First-principles data

gaseous ZnF(OH) by PBE0-D3(BJ) → interatomic distance between the central zinc atom and the fluorine atom of the ligand 1.725 Å, interatomic distance between the central zinc atom and the oxygen atom of the ligand 1.748 Å, IAO charge on the central Zn 1.48 e, Bader charge of the central Zn atom 1.29 e
pre-reactive complex for gas-phase ligand exchange between GaF₃ and Zn(C₂H₅)₂ to form Ga(C₂H₅)F₂ and Zn(C₂H₅)F, S = 0 by ωB97X-D3(BJ) → zinc–fluorine distance for the bond that the reaction forms 2.68 Å, bond order (Mayer) of the Zn–F bond formed on going from reactants to products 0.06
gaseous ZnF(acac)⁺, doublet, cation of: (acetylacetonato)fluorozinc by ωB97X-D3(BJ) → Zn–F distance 1.742 Å, distance between the central Zn atom and a coordinating O atom 1.991 Å, smallest ∠(F–Zn–O) 134 deg, max. bond angle F-Zn-O 136 deg, O-Zn-O bond angle 90 deg
product complex for the gas-phase ligand-exchange reaction MoO₂F₂ + Zn(C₂H₅)₂ → MoO₂(C₂H₅)F + Zn(C₂H₅)F, S = 0 by ωB97X-D3(BJ) → zinc–fluorine distance for the bond that the reaction forms 1.94 Å, bond order (Mayer) of the Zn–F bond formed on going from reactants to products 0.40